Simulation summary

According to r2SCAN, with independent particles, AlGa₃Mg₃ (space group Imm2) has a film extinction coefficient at 193 nm of 2.03 and an index of refraction of the film at 193 nm of 0.25.

At the r²SCAN level, Sn₅Sc₂ (space group Pmmn) shows an average interband ε2 from 800 to 2500 nm of 54.5, a mean absorption cross section per unit volume of a small sphere in water at wavelengths from 700 to 1350 nm of 3.6 μm² per μm³ and a mean absorption cross section per unit volume of a small sphere in water at wavelengths from 400 to 700 nm of 12.6 μm² per μm³.

At the HSE06 level, AlTlSiO₄ (space group Pnma) shows a calculated E_gap of 4.82 eV.

According to r2SCAN+U, Ti₃NiZnMgO₉ (space group P3) (remark: the magnetic order is undecided) has a largest local moment of 1.69 μB, a Js of 0.00 T and a min(E_non-FM) − EFM of 0.0 meV per magnetic atom.

According to r²SCAN, the (10-17) Ti₂ZnMgO₆ surface (space group R3) has a surface energy of 1.06 J m-2.

According to r²SCAN, ZnMn₆GeN₂ (space group P4/mmm) has a G of 64 GPa and an elastic modulus of 161 GPa.

According to r2SCAN+rVV10, RbH₃P₂O₆ (space group P-1) has a formation energy per atom of -1.83 eV atom⁻¹.

At the PBEsol level, InCdLi₃ (space group R3m) shows a formation energy per atom of -0.29 eV atom⁻¹.